Computed values

compound, space group, case, functional, remark, result
Ag, R-3m, at 8 GPa, SCC-DFTB (tight binding), -, density of states within about 0.2 eV of the Fermi level 0.333 states/eV per atom; mean Fermi velocity 11.15 10⁵ m/s
In1 Se4 V1, P2/m, +1.5% shear strain between [001] and [010], PBE+D3(BJ), -, density of states within about 0.2 eV of the Fermi level 0.547 states/eV per atom; spin polarisation near the Fermi level 27.71 %; largest spin moment on one atom 0.587 μB; energy relative to the unstrained cell 0.428 meV/atom; shear stress 0.409 GPa
Al1 Cu1 Ir1, Pmmm, -, DFT-PBE, -, density of states within about 0.2 eV of the Fermi level 0.360 states/eV per atom; mean Fermi velocity 7.968 10⁵ m/s; shear modulus (Hill average) 58.09 GPa; Young's modulus (Hill average) 153.7 GPa; Poisson's ratio (Hill average) 0.323; longitudinal speed of sound in a polycrystal 4.856 km/s
Bi2 Cr1 S2 Te2, -, 2D slab, PW91, -, density of states within about 0.2 eV of the Fermi level 0.566 states/eV per atom; spin polarisation near the Fermi level 100 %; largest spin moment on one atom 3.977 μB
VSnS4, -, sheet, DFT-PBE, -, density of states within about 0.2 eV of the Fermi level 0.441 states/eV per atom
MgCuPBr, P4/mmm, -, DFT-r2SCAN, -, density of states within about 0.2 eV of the Fermi level 0.602 states/eV per atom; mean Fermi velocity 4.239 10⁵ m/s
beta-molybdenum digermanide, I4/mmm, -, DFT-PBE, -, density of states within about 0.2 eV of the Fermi level 0.252 states/eV per atom; mean Fermi velocity 3.858 10⁵ m/s
In1 Pd1 Sn4 Y2, P4/mmm, -, DFT (LDA), -, density of states within about 0.2 eV of the Fermi level 0.483 states/eV per atom
ordered FeSe₀.₂₅Te₀.₇₅, P4mm, -4.5% uniaxial strain along [100], r²SCAN+rVV10, -, density of states within about 0.2 eV of the Fermi level 0.526 states/eV per atom; spin polarisation near the Fermi level 37.89 %; largest spin moment on one atom 2.578 μB
Mo4 Ti1, Fmmm, -, WC, -, density of states within about 0.2 eV of the Fermi level 0.805 states/eV per atom
Au1 In1 Te2, P3m1, -, DFT (LDA), -, density of states within about 0.2 eV of the Fermi level 0.249 states/eV per atom
C3 Ti4, R3̄m, on the lattice of Al4C3, DFT-r2SCAN, -, density of states within about 0.2 eV of the Fermi level 0.679 states/eV per atom
ordered W₀.₆Mo₀.₄, I4/mmm, -, DFT-PBEsol, -, "density of states within about 0.2 eV of the Fermi level 0.524 states/eV per atom; Drude plasma energy (mean over directions) 7.803 eV; Drude plasma energy (in the basal plane) 7.886 eV; Drude plasma energy (along c) 7.634 eV; resistivity times mean free path, ρλ (mean over directions) 7.346 10⁻¹⁶ Ω m²; resistivity times mean free path, ρλ (in the basal plane) 7.230 10⁻¹⁶ Ω m²"
hafnium mononitride (HfN), P6₃/mmc, -, DFT-PBE, -, density of states within about 0.2 eV of the Fermi level 0.263 states/eV per atom
Mo1 Se1 Te1, -, "2D slab, +4.5% biaxial strain in its plane", r²SCAN+rVV10, doubtful, density of states within about 0.2 eV of the Fermi level 0.215 states/eV per atom
Li3 Zn1, Fm3̄m, -, DFT-PBE, -, density of states within about 0.2 eV of the Fermi level 0.463 states/eV per atom; mean Fermi velocity 7.388 10⁵ m/s